Q: What does HSE06+D3 give for Ga1 La1 Se2 [#63]?
A: The mass density is 5.78 g/cm³ and the ΔE vs. competing phases is 92 meV atom⁻¹.

Task: estimate the r2SCAN result for O12 Te1 W3 [#1] (remark: no self-trapped carrier was found).
Answer: energy gain on self-trapping of an excess electron 0.00 eV

Q: What does r2SCAN+U give for Sc2V3O8 [P-1]?
A: The Gibbs free energy of OH adsorption is -0.42 eV, the overpotential for water oxidation to O₂ is 1.57 V, the free energy change from *OH to *O is 0.32 eV and the absolute deviation of ΔG_O − ΔG_OH from 1.6 eV is 1.28 eV.

Q: What does r2SCAN give for V64GeSi31C32 [P-6m2]?
A: The mass density is 5.32 g/cm³, the ΔE vs. competing phases is 41 meV atom⁻¹, the cohesive energy is 5.98 eV atom⁻¹ and the density of states at the Fermi energy is 0.49 per eV per atom.

Q: What does r2SCAN+rVV10 give for the (11-20) Ge1 Sb2 Se4 surface [#160]?
A: The surface energy per unit area is 0.47 J m⁻².

Task: estimate the r2SCAN result for the (110) As2 Rb2 Si1 surface [#72].
Answer: surface energy per unit area 0.20 J m⁻²

Task: estimate the r2SCAN+rVV10 result for the (20-1) Ag1 Ga1 S1 Se1 surface [#9].
Answer: surface energy per unit area 0.53 J m⁻²

Task: estimate the r2SCAN result for Te4 Ti1 [#124].
Answer: mean atomic volume 30.2 Å³ per atom